First-principles data

According to SCAN+rVV10, HgMnBr<sub>6</sub> (#12) has a magnetic moment of 0.4 μ_B/atom.